| compound | case | theory | remark | zinc-67 quadrupolar coupling C_Q [MHz] |
|---|---|---|---|---|
| low-density a-InGaZnO4 (ρ = 4.75 g/cm³) | Zn atom (bonded to 4 O and 1 H; to 5 O without the defect; 2.03 Å from the defect) at an O vacancy holding one H (charge +1; as H on metal; the missing O was bonded to 2 In, 1 Ga and 1 Zn; nearest metals Zn at 2.1 Å, Ga at 2.2 Å, In at 2.6 Å, In at 2.7 Å and Ga at 3.3 Å) | HSE06 on r²SCAN geometries | such values missed their lab check; a learned potential made the glass | -15.4 |